compound & case & method & remark & result \\
\hline
reaction Ir(acac)(CO)2* → Ir(acac)(CO)* + CO* on Ir(111) precovered with 5.6 CO per nm² & 1.61 nm² cell, acac: acetylacetonate & r²SCAN+rVV10//rev-vdW-DF2 & the same calculation in rev-vdW-DF2 missed its lab check on clean surfaces' barriers & activation barrier from the adsorbed reactant 0.64 eV; energy of the transition state relative to the gas-phase reactant -2.03 eV; energy of the transition state less that on the clean surface, both relative to the gas 1.18 eV \\
dissociation of adsorbed CCHCHO into adsorbed CCHCO and H on Pt(111) & - & rev-vdW-DF2 & this method missed its lab check & activation barrier from the adsorbed reactant 0.56 eV \\
the reaction Al(N(CH3)2)(acac)* → Al(acac)* + N(CH3)2* on Al-terminated NiAl(100) & acac: acetylacetonate & rev-vdW-DF2 & this method missed its lab check & activation barrier from the adsorbed reactant 0.81 eV \\
elementary step SiH$_{2}$Cl$_{2}$(ads) → SiHCl$_{2}$(ads) + H(ads) on CH$_{2}$CHCH$_{2}$-precovered (2.9 nm⁻²) δ-Ni$_{2}$Si(100) with Ni termination, indexed in the b < a < c setting & 1.05 nm² of surface per periodic cell & rev-vdW-DF2 & this method missed its lab check on clean surfaces' barriers; the layer rearranges into a higher form than its reference, and a lower one may exist & activation barrier from the adsorbed reactant 0.02 eV; reverse activation barrier from the separately adsorbed products 0.11 eV; energy of the transition state relative to the gas-phase reactant -1.27 eV; energy of the transition state less that on the clean surface, both relative to the gas 0.52 eV \\
Al(CH$_{3}$)$_{2}$Cl* → Al(CH$_{3}$)$_{2}$* + Cl* on Al/Co-terminated CoAl(110) with 6.6 preadsorbed CO per nm² & 0.91 nm² of surface per periodic cell & RPBE//rev-vdW-DF2 & the reactant is unbound in this method, so this means little & activation barrier from the adsorbed reactant 0.80 eV \\
loss of one H atom from adsorbed CHN(CH)CH$_{2}$CHN to the Co/Si-terminated CoSi$_{2}$(110) surface, leaving CHN(CH)CHCHN* and H* & - & r²SCAN+rVV10//rev-vdW-DF2 & the same calculation in rev-vdW-DF2 missed its lab check & activation barrier from the adsorbed reactant 0.98 eV \\
reaction Al(acac)* → Al* + acac* on Al-terminated Ni2Al3(10-11) & acac: acetylacetonate & optB88-vdW//rev-vdW-DF2 & the same calculation in rev-vdW-DF2 missed its lab check & activation barrier from the adsorbed reactant 0.87 eV \\
reaction MoH2Cp2* → MoHCp2* + H* on Mo(110) precovered with 6.8 O per nm² & 1.75 nm² of surface per periodic cell & rev-vdW-DF2 & this method missed its lab check on clean surfaces' barriers; an adsorbate's ring lies on the surface, and has nearly left its metal & activation barrier from the adsorbed reactant 0.13 eV \\
reaction CH$_{3}$CH$_{2}$OH* → CH$_{2}$CH$_{2}$OH* + H* on Rh(111) precovered with 1.3 hfac per nm² & 1.57 nm² cell, hfac: hexafluoroacetylacetonate & rev-vdW-DF2 & this method missed its lab check on clean surfaces' barriers & activation barrier from the adsorbed reactant 0.67 eV; reverse activation barrier from the separately adsorbed products 0.58 eV \\
the reaction SiI* → I* + Si* on Si/Ti-terminated Ti5Si3(0001) & - & optB88-vdW//rev-vdW-DF2 & the same calculation in rev-vdW-DF2 missed its lab check; the program warned about an electronic state; the saddle is mainly another motion than the bond's breaking & activation barrier from the adsorbed reactant 0.53 eV \\
dissociation of adsorbed CF into C and F adatoms on Ru(0001) with 5.9 preadsorbed I atoms per nm² & 1.02 nm² of surface per periodic cell & optB88-vdW//rev-vdW-DF2 & the same calculation in rev-vdW-DF2 missed its lab check on clean surfaces' barriers & activation barrier from the adsorbed reactant 1.08 eV; reverse activation barrier from the separately adsorbed products 1.28 eV; energy of the transition state less that on the clean surface, both relative to the gas 0.55 eV \\
surface step H$_{2}$* → 2 H* over Si-terminated NiSi$_{2}$(111) carrying 15.6 Si per nm² & 1.15 nm² of surface per periodic cell & RPBE//rev-vdW-DF2 & - & activation barrier from the adsorbed reactant 1.14 eV; reverse activation barrier from the separately adsorbed products 1.26 eV; energy of the transition state relative to the gas-phase reactant 1.15 eV; energy of the transition state less that on the clean surface, both relative to the gas 0.22 eV \\
the reaction CH3CHC* → CH2CHC* + H* on Si/Ti-terminated C54-TiSi2(131) (axes a < b < c) & - & r²SCAN+rVV10//rev-vdW-DF2 & the same calculation in rev-vdW-DF2 missed its lab check & activation barrier from the adsorbed reactant 0.36 eV \\
Si$_{2}$H$_{6}$* → 2 SiH$_{3}$* at the Ni/Si-terminated NiSi(111) surface covered beforehand by 1.7 CH$_{2}$CHCH$_{2}$ per square nanometre & 1.16 nm² of surface per periodic cell & RPBE//rev-vdW-DF2 & an adsorbed state may be short-lived; it may split as it lands; the saddle has no imaginary mode on a rigid slab; the surface itself rearranges; an earlier saddle may be higher; the reactant is unbound in this method, so this means little & activation barrier from the adsorbed reactant 0.41 eV \\
SiH$_{3}$* → SiH$_{2}$* + H* on Si-terminated IrSi(011) (b < a < c) with 15.3 Si nm⁻² preadsorbed & 1.57 nm² of surface per periodic cell & rev-vdW-DF2 & this method missed its lab check on clean surfaces' barriers; the layer is metastable & activation barrier from the adsorbed reactant 0.82 eV \\
cyclo[CH(SiCl)CHCHCHCH]* → cyclo[CH(Si)CHCHCHCH]* + Cl* on the Sc/Si-terminated ScSi(010) surface (axes c < a < b) & - & RPBE//rev-vdW-DF2 & - & activation barrier from the adsorbed reactant 0.00 eV \\